DFT results

- ordered Mg$_{0.5}$Zn$_{0.5}$O [P$\bar{4}$m2]: r²SCAN volume 11.8 Å³ per atom
- ordered Ga$_{0.5}$Al$_{0.5}$P [P3m1]: SevenNet-0+D3(BJ) (machine-learned potential) volume 20.2 Å³ per atom